{"compound": "InNiPdY(1 1 0) slab", "space_group": "F-43m", "system": "7.0 Å film", "method": "HSE06 hybrid DFT", "theoretical Eg [eV]": 0.00}
{"compound": "Al2CuSc3(1 0 1) slab", "space_group": "P4/mmm", "system": "15.3 Å film", "method": "DFT (PBEsol)", "DOS within ~0.2 eV of EF [states/eV per atom]": 0.740}
{"compound": "antiperovskite OSnSr3", "method": "MACE-MPA-0 (machine-learned potential)", "formation enthalpy [eV per atom]": -1.57}
{"compound": "Zr3Se2", "space_group": "I4/mmm", "system": "(100) surface, 7.3 Å film", "method": "r2SCAN+SOC", "theoretical Eg [eV]": 0.00}
{"compound": "PdRb2Se2", "space_group": "Immm", "method": "r2SCAN meta-GGA", "mean atomic volume [Å³/atom]": 29.6}
{"compound": "Al3Ga3InSb7", "space_group": "P1", "system": "neutral V_Al center (site 3 of 3), 28-atom cell, from the pure elements", "method": "r2SCAN meta-GGA", "remark": "doubtful", "energy of formation [eV]": 2.72}
{"compound": "Pd4Au4Ag", "space_group": "I4/mmm", "system": "(100) surface, 4.2 Å film", "method": "r2SCAN meta-GGA", "electron work function [eV]": 5.16}
{"compound": "AlCV2 MAX phase", "system": "Br_C center, 1 in 8", "method": "vdW-DF3-opt2", "DOS within ~0.4 eV of EF [states/eV per atom]": 0.646}
{"compound": "AuBaGdSe3", "space_group": "Cmcm", "system": "neutral V_Au center, 36-atom cell", "method": "HISS", "remark": "doubtful: the k-mesh, or the interpolation on it, may be too coarse", "theoretical maximum gap around the Fermi energy [eV]": 2.109}
{"compound": "P2Ru4Y(0 0 1) slab", "space_group": "P4_2/mnm", "system": "9.4 Å film", "method": "r2SCAN meta-GGA", "γ_surf [J m⁻²]": 2.34}
{"compound": "Rh3Ga2Al2", "space_group": "R-3m", "system": "(0001) surface, 6.7 Å film", "method": "HISS+SOC", "remark": "doubtful: it includes the strain energy of another functional's geometry", "γ_surf [J m⁻²]": 1.38}
{"compound": "Al6CuNi4Pt", "space_group": "P4mm", "system": "neutral V_Ni center (site 3 of 4), 24-atom cell, from the pure elements", "method": "MACE-MPA-0 (machine-learned potential)", "energy of formation [eV]": 0.90}
{"compound": "CuGa5Ti4(1 1 0) slab", "space_group": "P4/m", "system": "17.5 Å film", "method": "r2SCAN+SOC", "remark": "doubtful: it includes the strain energy of another functional's geometry", "γ_surf [J m⁻²]": 2.12}
{"compound": "InIrY4", "space_group": "F-43m", "system": "Rh_Ir center, 1 in 4", "method": "mBEEF", "remark": "doubtful: it includes the strain energy of another functional's geometry", "substitution energy [eV]": 0.01}
{"compound": "alpha-V2O5", "space_group": "Pmmn", "system": "Ge substituting for V, 1 in 8", "method": "r2SCAN meta-GGA", "a-axis length [Å]": 3.545, "b-axis length [Å]": 11.49, "lattice parameter c [Å]": 4.365, "average distance from the impurity site to the 5 nearest atoms [Å]": 1.832, "relative change in mean atomic volume [%]": -0.301}
{"compound": "Pb2SSnTe2(11-20) slab", "space_group": "P3m1", "system": "8.8 Å film", "method": "HISS", "VBM depth below vacuum [eV]": 5.07}